Compound  Symmetry  Method  Result
spinel Lu2CdSe4  -  r2SCAN + SOC  valence-band split-off energy 0.43 eV; SOC-induced valence-band spin splitting 0.00 meV; coefficient α of the SOC-induced valence-band spin splitting 0.00 eV Å; energy separation of the spin-split conduction bands 0.00 meV; k-linear conduction-band spin-splitting coefficient 0.00 eV Å
titanium vanadium bromide TiVBr6  P-31m, #162  r2SCAN+U+rVV10  V/N 28.4 A^3/atom
magnesium manganese sulfide MgMn2S4  Imma, #74  r²SCAN  hole effective mass along [100] 0.69 m_e; hole effective mass along [010] 0.71 m_e; hole mass parallel to the c-axis 34 m_e
lithium gold fluoride LiAuF4  C2/c, #15  r²SCAN  m_e* (DOS) 5.7 m_e; effective density of states at the conduction band edge at 300 K 3.4e+20 cm⁻³; energy offset of the second conduction band from the first 0.00 eV; hole effective mass m_h* 3.6 m_e; effective hole mass for density of states calculations 7.6 m_e; effective density of states for holes at T = 300 K 5.3e+20 cm⁻³
scandium hafnium nickel germanide ScHf2Ni4Ge4  Immm, #71  r²SCAN  real permittivity ε′ at 633 nm 5.6; imaginary part of the relative permittivity at 633 nm 20
Tl2HgPu3O12  P-1  r2SCAN+U  6s orbital population per Tl atom (occupied states) 1.8; thallium 6s band centre (filled states only, valence band top at zero) -2.59 eV; 6p orbital population per Tl atom (occupied states) 0.4; thallium 6p band centre (filled states only, valence band top at zero) -2.38 eV; 5d orbital population per Hg atom (occupied states) 9.7; mercury 5d band centre (filled states only, valence band top at zero) -5.10 eV
Rb4ZnF6  R-3c  r2SCAN shifted to the HSE06 gap  refractive index n (λ → ∞) 1.45; electronic dielectric constant 2.10; refractive index at 589 nm 1.46; Δn (long-wavelength limit) 0.003; 589 nm birefringence 0.003; ν_d 97
intermetallic Ba2SrAu6  P6/mmm, #191  r²SCAN  imaginary part of the interband dielectric function at 3 eV 5.9; imaginary part of the interband dielectric function at 5 eV 5.3